[r2SCAN meta-GGA] Ag8PbMg16HgGa6S32 (P-42m), (201) surface: surface energy γ = 0.61 J/m2
[r2SCAN+rVV10] Ho₃Li₄ScTe₈ (R-3m, #166): mean atomic volume = 27.5 Å³ per atom
[r2SCAN+rVV10] Al₂Ge₆Sc₃TeZr₆ (Pmmn, #59): E_form = -0.89 eV/atom
[r2SCAN meta-GGA] N₃NaSc₄ (R-3m, #166) (remark: the magnetic order is undecided): magnetic moment = 0.00 μB/atom
[G0W0 from r2SCAN (with r2SCAN's spin-orbit coupling added)] O₈TeZr₃ (P2₁/c, #14): minimum vertical band gap from one-shot GW with spin-orbit coupling = 4.82 eV, calculated G0W0+SOC direct–fundamental gap difference = 0.19 eV
[r2SCAN meta-GGA] Bi₁₃O₂₀ (P23, #195), (111) surface plane: surface energy γ = 0.44 J/m2
[r2SCAN meta-GGA] ZrPt5Al (Cmmm), (171) surface: E_vac − E_F = 5.04 eV
[r2SCAN meta-GGA] AsBa₆Mo₅O₂₄ (P-1, #2): mean atomic volume = 16.7 Å³ per atom
[r2SCAN+rVV10] Co₆FeNiSb₈Th₈ (F-43m, #216): B_0 = 116 GPa
[r2SCAN meta-GGA] Al₂BaO₄ (P-31m, #162): shear modulus = 45 GPa, E-modulus = 117 GPa
[r2SCAN+rVV10] Tb6IrI10 (P-1) (remark: 4f moments left out; the magnetic order is undecided): max. atomic moment = 0.05 μB, magnetic polarization J = 0.02 T
[r2SCAN meta-GGA] KAlSi4Te10 (I-4): calculated lowest direct bandgap = 1.88 eV
[r2SCAN meta-GGA] O₃RuSr (C2/m, #12): area-averaged γ of the equilibrium crystal shape (ECS) = 0.95 J/m2, proportion of the equilibrium particle surface occupied by the dominant facet type = 38 %, equilibrium crystal shape (ECS) flatness = 1.03, equilibrium crystal shape (ECS) elongation = 1.46, Wulff crystal sphericity = 0.90, E_f of a 5 nm nanoparticle = -1.913 eV/atom
[r2SCAN meta-GGA] Cu₃Li (P6₃/mmc, #194), (0001) surface plane: CO₂ adsorption energy ΔE_ads in the molecular state from r2SCAN = -0.90 eV
[HSE06 hybrid DFT] AlRhO3 (R3c): calculated bandgap = 3.61 eV
[r2SCAN meta-GGA] Ba2(SO4)2·H2O (P3121): ρ = 3.59 g/cc, formation energy with respect to competing phases = 44 meV atom⁻¹, atomisation energy per atom = 4.78 eV/atom
[r2SCAN meta-GGA] NiScSi₂Ti (C2/m, #12), (20-1) surface plane, spin-paired calculation: E_vac − E_F = 3.38 eV
[r2SCAN meta-GGA] AlGaMg (Pnma, #62): mean atomic volume = 18.2 Å³ per atom
[r2SCAN meta-GGA] Zr6ReZn5 (Cmmm): B_0 = 125 GPa
[r2SCAN+U] K₃Mo₄O₁₂ (R-3, #148): max. atomic moment = 1.70 μB, magnetic polarization J = 0.00 T, energy change from FM to the most stable non-FM ordering = -2 meV per magnetic atom
[HSE06 hybrid DFT] Br₂ClCsRb₂ (I4/mmm, #139): calculated lowest direct bandgap = 5.62 eV
[r2SCAN meta-GGA] Pt7GaO15F (R3), (12-32) surface: surface energy γ = 1.72 J/m2
[r2SCAN meta-GGA] La2Zr2O5SeS (I4mm): mean atomic volume = 18.4 Å³ per atom
[r2SCAN meta-GGA] Al₄La₃O₁₂Sr (P4/mmm, #123): mean atomic volume = 10.9 Å³ per atom
[r2SCAN meta-GGA] BaCu₆La₉N₁₂Sr₂ (C2/m, #12): ρ = 6.57 g/cc, formation energy with respect to competing phases = 28 meV atom⁻¹, atomisation energy per atom = 5.11 eV/atom, DOS at the Fermi level = 0.20 per eV per atom
[r2SCAN meta-GGA] Al₉O₂₄Sc₇ (Cm, #8), (24-1) surface plane: surface energy γ = 1.61 J/m2
[r2SCAN+rVV10] InCrNbO7 (P-1): shear modulus = 19 GPa, E-modulus = 48 GPa
[r2SCAN meta-GGA] AlHO₂ (Pnma, #62): E_form = -2.46 eV/atom; vs experiment: Al2O3(H2O) (phase not stated): formation enthalpy -471 kcal/mol (298 K)
[r2SCAN meta-GGA] Ca7Mn16ZnAs16 (Cm): ρ = 4.68 g/cc, formation energy with respect to competing phases = 24 meV atom⁻¹, atomisation energy per atom = 3.67 eV/atom
[r2SCAN+rVV10] GdSnI8O23F (P1): shear modulus = 15 GPa, E-modulus = 40 GPa
[r2SCAN meta-GGA] Al₂BaPd₄Si₂ (P4/mmm, #123): E_form = -0.78 eV/atom
[DFT (PBEsol)] Ba5Sb4Te3 (P-3m1): mean atomic volume = 38.6 Å³ per atom